amorphous InGaZnO4, Zn atom (neighbours O at 1.86, 1.92 and 2.14 Å; H at 1.70 Å; nearest metal In at 2.97 Å; 1.7 Å from the defect) at an O vacancy holding one H (charge +1; as H on metal; the missing O was bonded to 1 In and 3 Zn; nearest metals Zn at 1.8 Å, Zn at 2.0 Å, In at 2.2 Å, Zn at 2.6 Å and Ga at 3.3 Å) by LAK ΔSCF on r2SCAN geometries (remark: not checked against measurements; a learned potential made the glass; without the cell's charged background, about 0.2 eV higher per unit of positive charge) -> Zn 2p XPS binding energy shift vs. the mean over Zn atoms in the defect-free film 0.28 eV
all-amorphous HfO2-on-In3GaZn2O8 stack, Zn atom (bonded to 3 O at 1.85 to 1.93 Å; 2.9 Å from the defect's centre; 1.5 Å into the amorphous In3GaZn2O8 from the interface) at an O vacancy with added H (charge +3; 0.3 Å into the amorphous HfO2 from the interface) in a stack by r2SCAN ΔSCF on HSE06 geometries (remark: atoms' shifts narrowly missed their lab check; one small model of the interface; includes a wider rearrangement of the stack; atoms move off their sites; the passivant doesn't stay bonded at the defect) -> Zn 2p core-level shift relative to the same atom in the defect-free structure 1.60 eV
amorphous In-Ga-Zn-O (In:Ga:Zn = 1:1:2), Zn atom (with a share of the trapped electrons; neighbours O at 1.96, 2.01 and 2.10 Å; nearest metal In at 2.75 Å; 1.94 Å from the defect) at an O vacancy holding one H (charge -1; as H on metal; the missing O was bonded to 2 In and 2 Zn; nearest metals In at 1.7 Å, Zn at 1.9 Å, Zn at 2.0 Å, Zn at 2.6 Å and Zn at 3.3 Å) by r2SCAN ΔSCF (remark: not checked against measurements; a learned potential made the glass; it may ionize in a larger cell; metals trap two of the electrons, and in HSE06 such forms are almost never as stable as charge +1; includes a lasting rearrangement of the glass; without the cell's charged background, about 0.2 eV higher per unit of positive charge) -> Zn 2p XPS binding energy shift vs. the mean over Zn atoms in the defect-free film -0.21 eV
amorphous In-Zn oxide (In:Zn = 1:5), Zn atom (with a share of the trapped electrons; neighbours O at 2.00, 2.00 and 2.04 Å; nearest metal Zn at 2.56 Å; 1.87 Å from the defect) at an O vacancy (charge 0; the missing O was bonded to 4 Zn; nearest metals Zn at 1.7 Å, Zn at 1.9 Å, Zn at 2.1 Å, Zn at 2.8 Å and Zn at 2.9 Å) by HSE06 ΔSCF on r2SCAN geometries (remark: not checked against measurements; a learned potential made the glass; it may ionize in a larger cell) -> Zn 2p XPS binding energy shift vs. the mean over Zn atoms in the defect-free film -0.65 eV
amorphous In-Ga-Zn oxide (In:Ga:Zn = 4:2:3), metal with a share of the trapped electrons at an O vacancy holding one H (charge -1; with two electrons trapped on metals) by HSE06 ΔSCF on r2SCAN geometries (remark: not checked against measurements; a learned potential made the glass; without the cell's charged background, about 0.2 eV higher per unit of positive charge; most sites may ionize in a larger cell; most sites are probably less stable than at charge +1) -> Zn 2p core-level shift (CLS) averaged over 4 Zn sites and referenced to the mean Zn binding energy in the defect-free film -0.19 eV, lower end of the range of Zn 2p binding-energy shifts ΔEb at 4 Zn sites (zero at the Zn mean of the film without defects) -0.43 eV, highest Zn 2p core-level shift among 4 Zn sites, relative to the mean Zn 2p binding energy of the defect-free film 0.13 eV
amorphous In-Ga-Zn-O (In:Ga:Zn = 2:1:3), nearest metal to an H on metal at an O vacancy holding one H (charge -1; with two electrons trapped on metals) by LAK ΔSCF on r2SCAN geometries (remark: not checked against measurements; a learned potential made the glass; without the cell's charged background, about 0.2 eV higher per unit of positive charge; some sites may ionize in a larger cell; some sites include a lasting rearrangement of the glass; most sites are probably less stable than at charge +1) -> Zn 2p core-level shift (CLS) averaged over 5 Zn sites and referenced to the mean Zn binding energy in the defect-free film 0.34 eV, lower end of the range of Zn 2p binding-energy shifts ΔEb at 5 Zn sites (zero at the Zn mean of the film without defects) -0.10 eV, highest Zn 2p core-level shift among 5 Zn sites, relative to the mean Zn 2p binding energy of the defect-free film 0.61 eV
amorphous In-Ga-Zn-O (In:Ga:Zn = 3:1:2), Zn atom (neighbours O at 1.94, 1.96 and 2.00 Å; H at 1.68 Å; nearest metal Zn at 3.06 Å; 1.68 Å from the defect) at an O vacancy holding one H (charge +1; as H on metal; the missing O was bonded to 3 In and 1 Zn; nearest metals Zn at 1.7 Å, In at 2.2 Å, In at 2.5 Å, In at 2.6 Å and In at 3.4 Å) by r2SCAN ΔSCF (remark: not checked against measurements; a learned potential made the glass; includes a lasting rearrangement of the glass; without the cell's charged background, about 0.2 eV higher per unit of positive charge) -> Zn 2p XPS binding energy shift vs. the mean over Zn atoms in the defect-free film 0.38 eV
a-SiO2 on a-InGaZnO4 (model 2), Zn atom (bonded to 4 O at 1.97 to 2.06 Å; 2.5 Å from the defect's centre; 2.1 Å into the amorphous InGaZnO4 from the interface) at interstitial H (charge +1; 0.1 Å into the amorphous InGaZnO4 from the interface) in a stack by HSE06 ΔSCF (remark: atoms' shifts narrowly missed their lab check; one small model of the interface) -> Zn 2p core-level shift relative to the same atom in the defect-free structure 0.95 eV
amorphous In-Ga-Zn-O (In:Ga:Zn = 1:3:6), Zn atom (neighbours O at 1.88, 1.88, 2.11 and 2.25 Å; nearest metal Ga at 2.99 Å; 2.56 Å from the defect) at an O vacancy (charge +2; the missing O was bonded to 1 Ga and 2 Zn; nearest metals Ga at 1.8 Å, Zn at 2.6 Å, Zn at 3.0 Å, Zn at 3.3 Å and Zn at 3.5 Å) by LAK ΔSCF on r2SCAN geometries (remark: not checked against measurements; a learned potential made the glass; includes a lasting rearrangement of the glass; without the cell's charged background, about 0.2 eV higher per unit of positive charge) -> Zn 2p XPS binding energy shift vs. the mean over Zn atoms in the defect-free film 0.34 eV